First-principles data

Q: What does r2SCAN+DMFT at 600 K with a fixed double counting, paramagnetic give for cubic Al1 Fe1 Ru2 (Fm3̄m) (double counting: fixed, kelvin: 600)?
A: The Eg (DMFT, paramagnetic) is 0.0 eV.